Q: What does DFT-PBEsol give for O at the [001] Σ13 (510) symmetric tilt grain boundary in bcc W (one solute per 0.77 nm² of boundary area) (remark: only its sign in r2SCAN was checked against measurements; the fracture surfaces are metastable)?
A: The change in ideal work of separation per segregant atom, Rice-Wang thermodynamic model, segregant remaining at its as-fractured site (negative if embrittling) is -1.63 eV.